rev-vdW-DF2 run on BH₂ on the (321) surface of molybdenum precovered with 7.2 chlorine atoms per nm², 1.11 nm² cell (remark: the layer rearranges into a higher form than its reference, and a lower one may exist) finished: shortest bond from adsorbate B to surface Mo = 2.23 Å, shortest bond from adsorbate H to surface Mo = 1.93 Å, longest B-H bond length within the adsorbate = 1.29 Å
transition-state theory on rev-vdW-DF2//r²SCAN+rVV10 run on (100)-oriented Si₀.₅Ge₀.₅ with every surface dimer passivated as Si–OH and Ge–H, on alternate sides of the dimer row, etch step (*Ge)2(*GeH)Si(OH) + HF(g) → (*Ge)(*GeH)SiF(OH) + *GeH (HF breaking the Si-Ge back bond), at the Si that starts bonded to O at 1.66, Ge at 2.38, Ge at 2.39 and Ge at 2.46 Å, whose 2.38 Å bond breaks, 1.22 nm² cell (remark: r2SCAN+rVV10 missed its lab check on barriers; one random arrangement of the alloy) finished: log10 of the rate of crossing the barrier in s⁻¹ (from the gas at 1 Torr, per free site, 250 °C) = -6.1, log10 of the rate of crossing the barrier in s⁻¹ (from the gas at 1 Torr, per free site, 600 °C) = -2.5, log10 of the rate constant of crossing the barrier in s⁻¹ (from the adsorbed state, 25 °C) = -12.6, log10 of the rate constant of crossing the barrier in s⁻¹ (from the adsorbed state, 250 °C) = -1.6, log10 of the rate constant of crossing the barrier in s⁻¹ (from the adsorbed state, 600 °C) = 4.2
ωB97M-V/C-PCM//B3LYP-D4 run on aqueous cleavage of the Si-C bond of Si(OH)2F-CH2SiH3 (a cluster model of SiC or SiCO) by OH⁻ with N(CH3)4⁺, 3 further explicit waters, etchant at 1 mol/L, its parts already together, associative path (remark: this method missed its lab check; the change with temperature is unreliable) finished: log10 of the Eyring rate per bond in s⁻¹ (80 °C, 1 mol/L of preassociated etchant) = -3.6
LAK on r²SCAN geometries run on gallium zinc oxide (amorphous, 2 Ga per 1 Zn), Zn atom (bonded to 4 O; 3.28 Å from the defect) at interstitial H (charge -1; as H on metal; nearest metals Ga at 1.6 Å, Zn at 2.1 Å, Ga at 2.3 Å, Ga at 2.9 Å and Ga at 3.1 Å) (remark: such values missed their lab check; a learned potential made the glass; usually not the lowest form at this charge; includes a lasting rearrangement of the glass) finished: quadrupole coupling C_Q of ⁶⁷Zn = 30.3 MHz
r²SCAN ΔSCF run on amorphous oxide with a metal composition of In:Ga:Zn = 2:1:1, O atom (neighbours Ga at 1.83 Å (which has 4 O), Zn at 1.93 Å (5 O), In at 2.25 Å (6 O)), defect-free, quenched sample 8 (remark: not checked against measurements; a learned potential made the glass) finished: core-level O 1s binding-energy shift (relative to its element's mean in the defect-free film) = -0.30 eV
HSE06 ΔSCF on r²SCAN+rVV10 geometries run on bare Ge(100), with buckled dimers (p(2×2)), C atom (in C2H5; bonded to 3 H and C) of reacted AlEt3 (split into C4H10Al (on Ge) and C2H5 (on Ge)), coverage 0.78 per nm² (remark: its lab check passed, but had no case like this; other products may be lower) finished: core-level C 1s binding energy (from the vacuum level of the adsorbate-free surface, calibrated to one measured line) = 289.23 eV
r²SCAN+rVV10 run on wurtzite GaN with Li on 4.17% of the cation sites and P on 4.17% of the cation sites, stress-free, one quasi-random Ga44Li2P2N48 cell, lowest unconstrained path found for polarization reversal in 48 formula units (remark: not checked against measurements) finished: switching barrier = 116.3 meV per formula unit
DFT-r2SCAN run on cubic CaF₂, La–F complex (La_Ca–Fᵢ), in its lowest form at each charge (remark: not checked against measurements) finished: lowest principal value of the elastic dipole (positive if it expands the crystal) (charge 0) = 7.3 eV, middle principal value of the elastic dipole (positive if it expands the crystal) (charge 0) = 8.4 eV, highest principal value of the elastic dipole (positive if it expands the crystal) (charge 0) = 8.4 eV
DFT-HSE06 run on polar orthorhombic (space group No. 29) HfO₂ co-substituted with Y (12.5% of cation sites) and Ge (6.25% of cation sites) plus compensating O-site vacancies (3.12% of O sites), stress-free, one quasi-random Hf26Y4Ge2O62 cell, single domain, axis 1 the long one and 3 along the polarization as counted from fluorite (remark: not checked against measurements) finished: elastic constant C11 = 307 GPa, elastic constant C22 = 373 GPa, elastic constant C33 = 367 GPa, elastic constant C23 = 116 GPa, elastic constant C13 = 88 GPa, elastic constant C12 = 113 GPa
RPBE on rescaled rev-vdW-DF2 geometries run on interstitial carbon just below the Si/Ti-terminated (0001) surface of Ti₅Si₃, 2.1 C atoms/nm², most stable site 2.15 to 4.3 Å deep (remark: the same calculation in rev-vdW-DF2 missed its lab check on pure metals) finished: absorption energy (C taken from gaseous CH4 minus 2 H2, negative if exothermic) = -0.57 eV, energy relative to C on the surface = -1.82 eV
DFT-HSE06 run on α-quartz SiO₂ (P3₂21), B–S complex (BSi–SO), charge 0, spin 1/2, about C1 symmetry, nucleus: O with 2 Si at 1.61 to 1.62 Å, 2.93 Å from the atom with the most spin finished: principal ¹⁷O hyperfine value (smallest in size) = -3.60 MHz, principal ¹⁷O hyperfine value (middle in size) = -3.62 MHz, principal ¹⁷O hyperfine value (largest in size) = -17.8 MHz, core-polarization part of the isotropic ¹⁷O hyperfine coupling = 3.60 MHz
LAK on r²SCAN geometries run on indium zinc oxide (amorphous, 1 In per 2 Zn), O atom (bonded to 2 In and 2 Zn at 1.98 to 2.23 Å), defect-free, quenched sample 6 (remark: such values missed their lab check; a learned potential made the glass) finished: quadrupole coupling C_Q of ¹⁷O = 4.17 MHz
optB88-vdW on rev-vdW-DF2 geometries run on Si(111), with one OH on each top Si atom, ordered monolayer of the silanetriol C4H12O3Si (O-H* + R-Si(OH)3 → O-Si(OH)2R* + H2O, R = butyl), 3.91 molecules per nm², 2 per cell (remark: not checked against measurements; the silanes aren't cross-linked) finished: reaction energy per molecule (from the uncoated surface and the gas, negative if favourable) = -1.37 eV
PBE0-D3(BJ)//ωB97X-D3(BJ) run on gaseous Nb(SH)3, name: tris(sulfanyl)niobium (remark: not checked against measurements; the neutral has a lower form; this method's vertical and adiabatic electronic energies are in an impossible order, so at least one is poor) finished: adiabatic electron affinity (the anion is rearranged) = 3.02 eV
DFT-r2SCAN run on amorphous oxide with a metal composition of In:Ga:Zn = 5:1:3, O atom (of a hydroxyl; neighbours In at 2.11 Å (which has 6 O), Zn at 2.13 Å (5 O); H at 1.008 Å; 1.01 Å from the defect) at interstitial H (charge +1; as a hydroxyl; nearest metals In at 2.5 Å, In at 2.6 Å, Zn at 2.6 Å, In at 2.7 Å and Zn at 2.7 Å) (remark: such values missed their lab check; a learned potential made the glass) finished: quadrupole coupling C_Q of ¹⁷O = -4.33 MHz, field-gradient asymmetry η = 0.63
DFT-r2SCAN run on tetragonal SrTiO₃ (I4/mcm), Cr-for-Ti substitution (CrTi), net spin 1 μB at charge +1 and 2 μB at charge 0 (remark: depends on the cell's size; may include a distortion of the host itself; this method missed its lab check) finished: transition level above valence band (+1/0) = 0.70 eV, transition level below conduction band (+1/0) = 1.60 eV
binary-encounter-Bethe (BEB) theory on G0W0 levels//ωB97X-D3(BJ) run on gaseous MoO(acac)2, name: bis(acetylacetonato)oxomolybdenum (remark: not checked against measurements) finished: total electron-impact ionization cross section at 50 eV = 36.8 Å², total electron-impact ionization cross section at 70 eV = 39.5 Å², total electron-impact ionization cross section at 100 eV = 39.0 Å², total electron-impact ionization cross section at 200 eV = 31.7 Å², total electron-impact ionization cross section at 500 eV = 19.0 Å², total electron-impact ionization cross section at 1000 eV = 11.6 Å²
r²SCAN+rVV10 run on α-In₂Se₃-type monolayer Al₂Se₂Te (Se-Al-Se-Al-Te, bottom to top), the polar form is the one with its fourfold metal below, uniform polarization reversal at fixed lattice, starting with the fourfold metal below and sixfold above, s is the path length over all atoms (remark: not checked against measurements) finished: height of the middle anion above the metals' mean at s = 4.67 Å = -0.37 Å
LAK on r²SCAN geometries run on amorphous oxide with a metal composition of In:Ga:Zn = 5:1:6, O atom (bonded to 2 In and 2 Zn at 2.06 to 2.17 Å), defect-free, quenched sample 6 (remark: such values missed their lab check; a learned potential made the glass) finished: quadrupole coupling C_Q of ¹⁷O = -1.82 MHz
transition-state theory on RPBE with PBEsol's prefactor run on isolated Mn adatom on Pt(111) at an A step (square microfacet) (remark: the same calculation in r2SCAN+rVV10 missed its lab check on barriers) finished: rate per path of hopping along the step's foot (25 °C) = 4300 s⁻¹, rate per path of hopping along the step's foot (100 °C) = 290000 s⁻¹, rate per path of hopping along the step's foot (250 °C) = 3.5e+07 s⁻¹, rate per path of hopping along the step's foot (400 °C) = 4.9e+08 s⁻¹
DFT-r2SCAN run on IrSi (Pnma), interstitial S, most stable site, S next to 1 Si and 3 Ir, host Si displaced off the lattice sites finished: Bader charge of S = -0.74 e, Bader volume of S = 14.2 Å³
ωB97M-V/SMD//B3LYP-D4 run on wet-etch step in which OH⁻(aq) cleaves the Si-Si bond of SiH₃-SiH₃ (cluster model of Si), 2 further explicit waters, etchant at 1 mol/L, associative path (remark: this method missed its lab check) finished: Gibbs energy of the reactant complex relative to the separated reactants (25 °C) = 28.6 kJ/mol, Gibbs energy of the first transition state relative to the separated reactants (Si-O forms, 25 °C) = 37.6 kJ/mol, Gibbs energy of the first intermediate relative to the separated reactants (adduct, 25 °C) = 25.0 kJ/mol, Gibbs energy of the second intermediate relative to the separated reactants (with the bond broken and a new group on the center, 25 °C) = 10.5 kJ/mol, Gibbs energy of the third transition state relative to the separated reactants (H transfer, 25 °C) = 13.5 kJ/mol, Gibbs energy of the product complex relative to the separated reactants (25 °C) = -86.3 kJ/mol
DFT-r2SCAN run on 4H-SiC, Mg–Ti complex (MgSi–TiSi), 4H polytype, charge -1, C1 symmetry, local vibrational mode: the 4th highest of 4, mostly of atoms other than the defect's Mg, in a phonon gap finished: share of the mode's kinetic energy (on a C 2.15 Å from the defect's Mg) = 0.54, share of the mode's kinetic energy (on a nearby Si, the highest in share of 3 such) = 0.07, share of the mode's kinetic energy (on a nearby Si, the 2nd highest in share of 3 such) = 0.07, share of the mode's kinetic energy (on a nearby Si, the 3rd highest in share of 3 such) = 0.07, share of the mode's kinetic energy (on the defect's Mg) = 0.03
HSE06 ΔSCF on r²SCAN+rVV10 geometries run on hydroxylated (001) face of monoclinic-phase ZrO₂ bearing 7.5 bridging OH groups per square nanometer, surface O atom (bonded to H and 2 Zr, and to Al of the adsorbate; 0.1 Å above the adsorbate-free surface's top heavy atom) beside the adsorbed product of the step O-H* + AlMe2Cl → O-AlMeCl* + CH4, coverage 0.93 per nm² (remark: its lab check passed, but had no case like this; the product may have lower forms) finished: core-level O 1s binding energy (from the vacuum level of the adsorbate-free surface, calibrated to one measured line) = 537.18 eV, core-level O 1s binding-energy shift (relative to the substrate's own line) = 2.13 eV
a mean-field microkinetic model on optB88-vdW//rev-vdW-DF2 (worse than guessing on published processes) run on three-step thermal ALD cycle (Ni(CH2CHCH2)Cp / AlI₃ / H₂) depositing NiAl on Al-terminated NiAl(100), doses: 10 Pa for 2 s then 100 Pa for 10 s then 100 Pa for 10 s, with 5 s purges (remark: this model missed its lab check; growth from the precursor alone may be false; the precursor already loosens a ligand as it lands; the model has no sink for the precursor's carbon, so any that stays limits growth; no growth of NiAl, with solid C favoured; that may be false, as this functional puts deposition too far uphill) finished: net Al growth per cycle (100 °C) = 0.00 atoms/nm², net Ni growth per cycle (100 °C) = 0.00 atoms/nm², net Al growth per cycle (200 °C) = 0.00 atoms/nm², net Ni growth per cycle (200 °C) = 0.00 atoms/nm², net Al growth per cycle (300 °C) = 0.021 atoms/nm², net Ni growth per cycle (300 °C) = 0.028 atoms/nm²
DFT-HSE06 run on α-GeSe (Pnma), Si-for-Se substitution (SiSe), with the pure elements as reservoirs (remark: not checked against measurements) finished: formation energy with Fermi level at valence band top (charge +2) = 1.98 eV
r²SCAN+rVV10 run on polar orthorhombic (Pca21) Hf₀.₅Zr₀.₅O₂ with Ti on 12.5% of the cation sites, clamped to the polar phase's (111) plane at +2% biaxial strain, in its own lowest orientation, one quasi-random Hf14Zr14Ti4O64 cell finished: mean Bader charge of Ti = 2.36 e, mean Bader charge of Hf = 2.73 e, mean Bader charge of Zr = 2.69 e, mean Bader charge of O = -1.33 e
PBEsol on HSE06 geometries run on corundum (Al₂O₃), N–Zn complex (NO–ZnAl), charge 0, spin 1, about C1 symmetry, nucleus: O with 4 Al at 1.85 to 2.03 Å, 2.7 Å from the atom with the most spin finished: isotropic ¹⁷O hyperfine coupling a = -4.45 MHz, axial ¹⁷O hyperfine coupling b (A∥ = a + 2b) = -4.45 MHz, quadrupole coupling eQVzz/h of ¹⁷O = 2.06 MHz, net spin on the atom (in its Voronoi cell) = 0.051 electrons
r²SCAN+rVV10 run on polar orthorhombic (Pca21) HfO₂ with Si on 6.25% of the cation sites and Ti on 6.25% of the cation sites, stress-free, one quasi-random Hf28Si2Ti2O64 cell (remark: the polar phase is strongly distorted) finished: volume per cation site = 33.05 Å³, mean polar displacement of the anions from their fluorite sites = 0.156 Å
DFT-HSE06 run on nitrogen vacancy with an added hydrogen atom near the interface of Si₃N₄ deposited on the polar faces of GaN, 1.4 Å into the GaN from interface 1, the Ga face, (0001), of GaN against Si3N4 (remark: one site in one model; the passivant doesn't stay bonded at the defect; the defect moves or rebonds away from this site; its depth differs with its charge) finished: net spin moment (charge state 0) = 0.00 μB, length of the H atom's shortest bond, to N (charge state 0) = 1.024 Å, intrinsic atomic orbital (IAO) charge of the H atom (charge state 0) = 0.31 e
DFT-HSE06 run on silicon vacancy (V_Si) in the vicinity of the Si(001)-Si₂N₂O interface, 3.5 Å into the Si from interface 1 (remark: one site in one model; one charge is only metastable; a nearby site is lower; a lower state of another sort isn't counted; a broken-symmetry spin state; this method missed its lab check) finished: transition level above valence band of Si (+2/+1) = -0.28 eV
PBEsol (partly with r²SCAN force constants) + T-matrix and Boltzmann transport run on corundum-type Ga₂O₃, La-for-Ga substitution (LaGa), neutral, La relaxed off the site, averaged over directions (remark: the same calculation in r2SCAN missed its lab check; the change in the bonds probably reaches beyond the atoms calculated) finished: threshold defect concentration (lowering the lattice thermal conductivity at 300 K by 10%) = 4.4e+19 cm⁻³, threshold defect concentration (lowering the lattice thermal conductivity at 300 K by 50%) = 9.9e+20 cm⁻³